DFT results

| Compound | Symmetry | System | Method | Remark | Defect formation energy [eV] |
|---|---|---|---|---|---|
| Y₃Sc₅N₈ | P2/m | neutral Sc_Y (site 3 of 3), 32-atom cell, chemical potentials of the pure elements | mBEEF | doubtful: it includes the strain energy of another functional's geometry | -0.46 |
| Ca₂Cu₄Zn₃Al | P4̄m2 | neutral Cu_Zn (5-fold site), 30-atom cell, chemical potentials of the pure elements | vdW-DF-C09 | doubtful: it includes the strain energy of another functional's geometry | 0.54 |
| ordered MgSn₀.₅Si₀.₅N₂ | P2₁ | neutral V_Mg (site 2 of 2), 32-atom cell, chemical potentials of the pure elements | MACE-MPA-0 (machine-learned potential) | - | 5.36 |
| CdIn₂GeO₆ | R3 | neutral Neᵢ, 40-atom cell, chemical potentials of the pure elements | DFT-r2SCAN | - | 2.25 |
| Ca₉Bi₃N₂ | P3̄m1 | neutral V_N, 28-atom cell, chemical potentials of the pure elements | DFT-PBEsol | - | 3.81 |
| Nb₁₄MoIn | P4/mmm | neutral V_Nb (site 1 of 5), 32-atom cell, chemical potentials of the pure elements | DFT-PBEsol | - | 2.52 |
| LaIrSbO | P4/nmm | neutral Ir_La, 32-atom cell, chemical potentials of the pure elements | PET-MAD-S 1.6 (machine-learned potential) | - | 7.03 |
| Cs₂PtCl₂Br₂ | Pmm2 | neutral V_Br, 28-atom cell, chemical potentials of the pure elements | WC | doubtful: it includes the strain energy of another functional's geometry | 2.94 |
| La₅Sn₃Br | P6₃/mcm | neutral V_Sn, 36-atom cell, chemical potentials of the pure elements | r2SCAN+SOC | doubtful: it includes the strain energy of another functional's geometry | 3.29 |
| Mg₄LaZn₈ | C2/m | neutral V_Zn (site 2 of 4), 26-atom cell, chemical potentials of the pure elements | DFT-PBEsol | - | 1.10 |
| Pd₂CuSn | P4/mmm | neutral Sn_Cu, 32-atom cell, chemical potentials of the pure elements | rev-vdW-DF2 | doubtful: it includes the strain energy of another functional's geometry | 1.82 |
| ordered Ga₀.₃₇₅Al₀.₆₂₅As₀.₈₇₅Sb₀.₁₂₅ | Cm | neutral Al_As (site 6 of 7), 32-atom cell, chemical potentials of the pure elements | PET-OMat-S+D3(BJ) (machine-learned potential) | - | 3.48 |
| Ca₃MgIn₁₂ | P4/mmm | neutral V_In (site 5 of 5), 32-atom cell, chemical potentials of the pure elements | DFT-HSE06 | doubtful: it includes the strain energy of another functional's geometry | 0.61 |
| Ti₂Mo₂N₃ | I4/mmm | neutral V_N (next to 2 Mo and 4 Ti), 35-atom cell, chemical potentials of the pure elements | SevenNet-l3i5 (machine-learned potential) | - | 1.58 |
| K2SrCr2O8 | R-3m | neutral Sr vacancy, 52-atom cell, from the pure elements | DFT-PBEsol | doubtful: the cell's symmetry or starting geometry may have kept it from a lower structure | 10.92 |
| LaRuPd2Al4 | R-3m | neutral Al interstitial, 32-atom cell, from the pure elements | r2SCAN+SOC | doubtful: it includes the strain energy of another functional's geometry | 0.63 |